[harmonic transition-state theory on RPBE//rev-vdW-DF2] MoOF₄* dissociation to MoF₄* + O* on F/Mo(110) with 10.7 F atoms/nm², 1.12 nm² surface supercell (remark: the layer rearranges into a higher form than its reference, and a lower one may exist; an adsorbed state may be short-lived; the layer has a lower arrangement that the search missed; the barrier may be far too high, as the top wasn't joined to the reactant; no saddle, as the path falls straight to the products; may be too fast, as any rise to the separated fragments isn't counted): log10 kf(200 °C) in s⁻¹ = 7.2, log10 kf(300 °C) in s⁻¹ = 8.2, log10 kf(400 °C) in s⁻¹ = 8.9
[HSE06 ΔSCF on r2SCAN geometries] a-InGaZnO (In:Ga:Zn = 5:1:3), Zn atom (neighbours O at 1.96, 1.96 and 1.98 Å; H at 1.62 Å; nearest metal Zn at 2.69 Å; 1.62 Å from the defect) at an O vacancy holding one H (charge +1; as H on metal; the missing O was bonded to 3 In and 1 Zn; nearest metals Zn at 1.9 Å, In at 2.1 Å, In at 2.2 Å, In at 2.8 Å and Zn at 3.0 Å) (remark: not checked against measurements; a learned potential made the glass; without the cell's charged background, about 0.2 eV higher per unit of positive charge): XPS chemical shift ΔEb of the Zn 2p level relative to its mean in the defect-free film = 0.41 eV
[DD-RSH-CAM] Ge₄SeS₃ (space group P1̄), B_S, chemically ordered alloy, 2i site, 3 Ge neighbors, mean bond length 2.43 Å (remark: this charge state isn't settled): shortest B–S separation, defect charge +5 = 1.89 angstrom, off-centre displacement of the B atom at charge +5 = 3.28 angstrom, shortest B–S separation, defect charge +3 = 1.79 angstrom, off-centre displacement of the B atom at charge +3 = 2.53 angstrom, shortest B–S separation, defect charge +1 = 1.93 angstrom, off-centre displacement of the B atom at charge +1 = 1.14 angstrom
[r2SCAN+rVV10//rev-vdW-DF2] H₂O* → OH* + H* on η2-CuAl(001) (Al/Cu-terminated, axis convention b < c < a) (remark: the same calculation in rev-vdW-DF2 missed its lab check): activation energy (Ea) relative to the adsorbed reactant state = 0.63 eV, transition-state energy referenced to the vapour-phase reactant = -0.26 eV
[DD-PBE0 on HSE06 geometries] zinc-blende SiGe, Cr_Si, an ordered alloy, charge 0, spin 1, about Td symmetry, nucleus: Si with 4 Ge at 2.39 to 2.40 Å, 3.92 Å from the atom with the most spin, mean of 12 alike (remark: may be spin-contaminated): site spin magnetisation (Voronoi-cell integration) = -0.013 electrons
[rev-vdW-DF2] AlH(CH3) adsorbed on Al-terminated Al3Ti(110) precovered with 8.6 CH3 per nm², 1.4 nm² cell (remark: the surface itself rearranges; the layer rearranges into a lower form than its reference; an adsorbed state may be short-lived; the layer has a lower arrangement that the search missed; the layer is metastable): minimum Al-Al bond length between adsorbate and surface = 2.61 angstrom, minimum bond length from adsorbed-species aluminum to surface titanium = 2.67 angstrom, minimum bond length from adsorbed-species hydrogen to surface titanium = 1.80 angstrom, Al-C bond length of the adsorbed species = 1.98 angstrom, C-H bond length of the adsorbed species = 1.10 angstrom, Al-H bond length of the adsorbed species = 1.81 angstrom
[r2SCAN ΔSCF on r2SCAN+rVV10 geometries] pristine ruthenium (0001) substrate, C atom (bonded to H, N and C, and to Ru of the surface; one of 2 alike) of intact adsorbed imidazole, at a coverage of 0.99/nm² (remark: not checked against measurements): core-level C 1s binding-energy shift (relative to C bonded to H, C and N in gaseous imidazole, a mean over 2 such atoms, after adding the adsorbate-free surface's work function) = -1.10 eV, initial-state part of the C 1s shift (relative to C bonded to H, C and N in gaseous imidazole, a mean over 2 such atoms, after adding the adsorbate-free surface's work function) = 2.18 eV, final-state (screening) part of the C 1s shift (relative to C bonded to H, C and N in gaseous imidazole, a mean over 2 such atoms, after adding the adsorbate-free surface's work function) = -3.28 eV
[PBEsol ΔSCF on r2SCAN+rVV10 geometries] pristine aluminum (111) substrate, Co atom (in C11H10Co2O5; bonded to 4 C, and to 3 Al of the surface) of the adsorbed product of the step CCTBA → CO* + C11H10Co2O5* (CCTBA dissociates at its Co-C bond), at a coverage of 0.91/nm² (remark: its lab check passed, but had no case like this; its calibration, in a metal, may not carry over; the product may have lower forms; less sure for a transition metal in a compound): Co 2p3/2 binding energy (referenced to the Fermi level, calibrated to one measured line) = 779.72 eV
[DFT (PBEsol)] polar orthorhombic (Pca21) HfO2 with Gd on 6.25% of the cation sites and compensating vacancies on 1.56% of the O sites, (111) film at +1% biaxial strain, one quasi-random Hf30Gd2O63 cell, uniform polarization reversal with oxygen crossing the cation planes, through Pbcm (remark: the same calculation in r2SCAN+rVV10 missed its lab check; real films switch at far lower fields): ideal coercive field from the steepest point of the switching energy profile, forward = 19.5 MV/cm, homogeneous-switching coercive field from the path's steepest slope, backward = 18.9 MV/cm
[rev-vdW-DF2] CH₃C(O)₂CHC(O)O adsorbate on Rh(100): minimum bond length from adsorbed-species oxygen to surface rhodium = 1.98 angstrom, minimum bond length from adsorbed-species carbon to surface rhodium = 2.10 angstrom, longest C-C bond length in the adsorbate = 1.54 angstrom, longest C-O bond length in the adsorbate = 1.47 angstrom
[PW6B95-D3(BJ)//ωB97X-D3(BJ)] the gas-phase ligand exchange Cu(iPr-amd) + SiH2I2 → CuI + SiH2IN(C(CH3)(NCH(CH3)2))(CH(CH3)2), iPr-amd: N,N'-diisopropylacetamidinate (remark: not checked against measurements): ΔH of reaction at 298 K = -111.1 kJ mol⁻¹
[DFT (r2SCAN)] one carbon atom introduced into the amorphous Ta₄N structure, one cell, ground-state site, nearest neighbors Ta at 2.16, 2.18, 2.19, 2.22, 2.25 and 2.28 Å (remark: a most stable site has a host atom moved to another place, and a lower one may have been missed; a learned potential made the glass): ν_min of the three C modes (host fixed) = 553 cm⁻¹, median of the three carbon vibration frequencies in the frozen-host approximation = 607 cm⁻¹, C vib. freq. (highest of 3, fixed host) = 644 cm⁻¹
[DFT (r2SCAN)] amorphous Ga-Zn oxide (Ga:Zn = 1:2), Ga atom (bonded to 4 O; 3.43 Å from the defect) at an O vacancy (charge +2; the missing O was bonded to 1 Ga and 2 Zn; nearest metals Zn at 2.3 Å, Zn at 2.6 Å, Ga at 2.9 Å, Zn at 3.1 Å and Zn at 3.1 Å) (remark: such values missed their lab check; a learned potential made the glass; the sign means little, as η is near 1): ⁷¹Ga C_Q = -20.5 MHz, electric-field-gradient (EFG) asymmetry η = 0.98
[transition-state theory on RPBE//r2SCAN+rVV10] 4H-SiC(112̄0):H surface, reaction NH3(g) + H* → NH2* + H2(g) (exchange with a surface group; the two bonds swap partners) at a surface Si atom, 1.07 nm² surface cell (remark: not checked against measurements): log10 of the number of barrier crossings per second per free site from the gas at 1 Torr and 1100 °C = -6.4, log10 of the number of barrier crossings per second per free site from the gas at 1 Torr and 1350 °C = -4.9, log10 of the number of barrier crossings per second per free site from the gas at 1 Torr and 1600 °C = -3.7
[DFT (r2SCAN)] wurtzite ZnO, nearest-neighbor Ga_Zn–V_Zn pair, μ_tot(q = +1) = 2 μB, μ_tot(q = 0) = 1 μB (remark: less sure for a partly filled level; one charge would lose its carrier to a band; this method missed its lab check): trap level Et − Ev (+/0) = -0.12 eV, trap depth Ec − Et (+/0) = 1.37 eV
[r2SCAN with a full core hole] InGaZnO₄ (amorphous, low density, 5.24 g/cm³), O atom (neighbours Ga at 1.81 Å (which has 4 O), Zn at 1.93 Å (4 O), In at 2.04 Å (5 O)), quenched structure 5, no defects, broadening of 1 eV, energy axis shifted so the ZnO peak matches experiment (remark: such values missed their lab check; a learned potential made the glass): leading-edge position of the O K-edge XAS at σ_abs = 0.25 Mb = 532.25 eV, E_centroid (O K-edge XAS, 528–548 eV) = 538.76 eV, 1st peak energy in O K-XANES (of 3 peaks) = 534.3 eV, hν at the 2nd of 3 O K-edge absorption maxima = 537.5 eV, position of the 3rd of 3 oxygen K-edge X-ray absorption peaks = 540.6 eV
[ωB97M-V//ωB97X-D3(BJ)] the gas-phase ligand exchange WO2Cl2 + SiH(CH3)3 → WH(O)2Cl + SiCl(CH3)3 (remark: not checked against measurements): ΔH of reaction at 298 K = 6.5 kJ mol⁻¹, molar Gibbs energy change on reaction at 100 °C and a pressure of 1 bar = 3.4 kJ mol⁻¹, molar Gibbs energy change on reaction at 200 °C and a pressure of 1 bar = 2.5 kJ mol⁻¹, molar Gibbs energy change on reaction at 300 °C and a pressure of 1 bar = 1.5 kJ mol⁻¹, molar Gibbs energy change on reaction at 400 °C and a pressure of 1 bar = 0.5 kJ mol⁻¹
[transition-state theory on rev-vdW-DF2 on r2SCAN+rVV10 geometries] amorphous GeSe2, one CO2 molecule (remark: not checked against measurements; a learned potential made the glass; may hold only below about 10^5 Pa; uncertain by an order of magnitude or more; a real film may be far more permeable; in some cells counted from a lower form of the glass, or the top is approximate, as no saddle converged): median log10 gas permeability over 5 cells (mol·m⁻¹·s⁻¹·Pa⁻¹, dilute limit, 25 °C) = -23.3
[DFT (r2SCAN)] TaN (space group P6̄2m), Cᵢ, energetically preferred kick-out site, C on the N site with the N atom pushed off-lattice, C coordinated by 5 Ta (remark: rough, from a coarse k-mesh): Ω_rel = 7.5 Å³
[HSE06-D3(BJ)//r2SCAN+rVV10] β-ZrF₄(100) with one extra ZrF₄ unit, reaction Zr* + F* + H2O(g) → Zr(OH)* + HF(g) at the added Zr atom (originally bonded to 6 F), surface unit cell of 1.54 nm² (remark: not checked against measurements): energy of reaction for ligand uptake = 0.33 eV
[HSE06 ΔSCF on r2SCAN geometries] amorphous indium zinc oxide with an atomic In:Zn ratio of 1:2, O atom (of a hydroxyl; neighbours Zn at 2.07 Å (which has 4 O), Zn at 2.09 Å (4 O), Zn at 2.20 Å (4 O); H at 0.976 Å; 0.98 Å from the defect) at interstitial H (charge -1; as a hydroxyl; nearest metals Zn at 2.5 Å, Zn at 2.6 Å, Zn at 2.6 Å, In at 2.7 Å and In at 2.7 Å) (remark: a learned potential made the glass; it may ionize in a larger cell; metals trap two of the electrons, and in HSE06 such forms are almost never as stable as charge +1; includes a lasting rearrangement of the glass; without the cell's charged background, about 0.2 eV higher per unit of positive charge): XPS chemical shift ΔEb of the O 1s level relative to its mean in the defect-free film = 1.42 eV
[HISS] germanium dangling bond with two Ge neighbors and one O neighbor, near the interface between Ge(001) and GeO₂, 0.9 Å into the Ge from interface 1, total charge 0, reaction: Ge• + HF → Ge-F + H (remark: one path at one site in one model; a route with other bond changes is lower; the path isn't fully converged; more than one step, with one saddle converged; not checked against measurements): saddle-point energy relative to the neutral dangling bond and HF at infinite separation = 1.76 eV
[DFT (r2SCAN)] Si₂=N• dangling bond with added F near the polar-face Si₃N₄/Al₀.₂₅Ga₀.₇₅N interface, interface 2 between Al₀.₂₅Ga₀.₇₅N (N face, (0001̄)) and amorphous Si₃N₄, 4.6 Å into the Si₃N₄ (remark: one site in one model; a metastable level in HSE06; the glass itself may hold the carrier; a lower structure may be missing; a nearby site is lower; a lower state of another sort isn't counted; the defect moves or rebonds away from this site; the carrier is trapped on other atoms nearby; the same calculation in HSE06 missed its lab check): E(+1/0) − EV, with EV of Al₀.₂₅Ga₀.₇₅N = 0.93 eV
[DFT (r2SCAN)] monoclinic HfO₂, nearest-neighbor Ba_Hf–N_O pair, defect charge -1, O site with CN = 3, host d(O–Hf) = 2.04–2.14 Å: O Bader charge (one atom, 3.2 Å from the defect center) = -1.33 e, O Bader charge (one atom, 3.3 Å from the defect center) = -1.33 e, O Bader charge (one atom, 3.4 Å from the defect center) = -1.36 e, Hf Bader charge (one atom, 3.4 Å from the defect center) = 2.64 e, mean Bader charge per atom for 2 O atoms lying 4.0 Å from the defect center = -1.34 e
[ωB97X-D3(BJ)] encounter complex for gas-phase conversion of TaHF₄ and AlH₃ into TaH₂F₃ and AlH₂F by ligand exchange, spin multiplicity 1: Al-F bond distance (bond that forms during the reaction) = 3.17 angstrom, aluminum-fluorine bond order from Mayer analysis for the bond that the reaction forms = 0.00
[PBEsol on rescaled r2SCAN geometries] MoSi2 (space group I4/mmm), H trapped at a vacancy of Mo, H next to 1 Si (remark: not checked against measurements): interstitial H–vacancy binding energy without zero-point correction (positive = attractive) = 0.54 eV, vacancy trap binding energy for the hydrogen interstitial (attraction positive, r2SCAN ZPVE included) = 0.57 eV
[hybrid DFT (HSE06)] Si on As's site with added H near the interface of Al2O3 on As-terminated In0.5Ga0.5As(001), at a depth of 3.8 Å in In₀.₅Ga₀.₅As, measured from interface 1 between its upper As-terminated (001) face and Al₂O₃ (remark: one site in one model; the passivant doesn't stay bonded at the defect; its depth differs with its charge; this method missed its lab check): isotropic As-75 hyperfine coupling constant of the atom with the largest spin density, charge state -1 = 469.0 MHz
[DFT (r2SCAN)] monoclinic Ga₂O₃, Pd_Ga, defect charge +1, Ga site with CN = 6, host d(Ga–O) = 1.94–2.07 Å: mean Bader charge per atom for 6 O atoms lying 2.0 Å from the defect center = -1.13 e, mean Bader charge per atom for 4 Ga atoms lying 3.1 Å from the defect center = 2.00 e, Ga Bader charge (one atom, 3.3 Å from the defect center) = 1.91 e, mean Bader charge per atom for 3 Ga atoms lying 3.4 Å from the defect center = 1.91 e, O Bader charge (one atom, 3.4 Å from the defect center) = -1.29 e
[PBEsol on HSE06 geometries] wurtzite GaN (space group P63mc), As on N's site next to Fe on Ga's site, charge +2, spin 5/2, about Cs symmetry, nucleus: Fe with 3 N at 1.91 Å and 1 As at 2.32 Å, part of the defect and with the most spin (remark: a state with opposed spins is lower; not HSE06's ground state; not a gapped ground state in this method): site spin magnetisation (Voronoi-cell integration) = 3.147 electrons
[optB86b-vdW on r2SCAN geometries] Ta₂AlC (space group P6₃/mmc), Si diffusion by exchange with a vacancy, occupying the Al lattice site, associated with a missing Al atom (remark: the same calculation in r2SCAN missed its lab check): activation energy for diffusion with a frozen-in vacancy concentration = 0.52 eV
[r2SCAN+rVV10] monoclinic (P21/c) ZrO2 with Ga on 3.12% of the cation sites and V on 3.12% of the cation sites, stress-free, one quasi-random Zr30GaVO64 cell: Bader charge of Ga (average) = 2.02 e, Bader charge of Zr (average) = 2.68 e, Bader charge of V (average) = 2.36 e, Bader charge of O (average) = -1.33 e
[DFT (PBEsol)] N diffusion along the coincidence interface of Ru(0001) with Ti(0001), domain matching at 16:13 surface unit cells, 13.9° twist, Ti carrying strains of 2.2% and 2.2% (remark: the same calculation in r2SCAN missed its lab check; an idealized interface; the defect probably lies lower away from the interface): interstitial N migration energy along [21̄1̄0] = 0.39 eV, interstitial N migration energy along [011̄0] = 0.39 eV